Formula, Space group, Case, Method, Result
Ti2GaN, P63/mmc, "V substituting for Ga, 1 in 8", DFT-PBEsol, average DOS within approximately ±0.4 eV of the Fermi level 0.514 states/eV per atom; DOS spin polarization near EF -3.91 %; cell spin magnetic moment 1.037 Bohr magnetons; largest atomic spin magnetic moment 0.888 Bohr magnetons
B1 LuS, -, -, r2SCAN+D4+SOC, average DOS within approximately ±0.4 eV of the Fermi level 0.377 states/eV per atom